[DFT-LDA] LiY2AuO2Te2 (P-4m2), uniaxially strained by +2.4% along [100]: mean atomic volume = 18.8 Å³/atom
[DFT (r2SCAN)] Ga5PAs4 (Imm2) (remark: without LO-TO splitting): top zone-centre optical mode = 359 cm-1
[r²SCAN+D3(BJ)-ATM] Ba2Ir2Zn (Immm): mean density of states in a window of roughly ±0.2 eV centred on EF = 0.682 states/eV per atom
[CHGNet 0.3.0 (machine-learned potential)] WC-type ZrTe, [11-20] axis strained by +1.5%, remaining dimensions unchanged (remark: doubtful: it relaxed to a cell whose proportions differ from the given one's by over 8%; without LO-TO splitting): top zone-centre optical mode = 152 cm-1
[hybrid DFT (HSE06)] TiSi2C3 (P3m1): theoretical VBM–CBM gap = 1.96 eV
[optB88-vdW] Nb2Sn (Cmmm): Debye temperature from elastic constants = 292.7 K
[DFT (PBEsol)] Zn5S4Se (R3m): theoretical direct band gap = 1.540 eV
[HSE12] Ir5Ni (P4/mmm), under biaxial strain of -1% in the (110) plane: theoretical VBM–CBM gap = 0.00 eV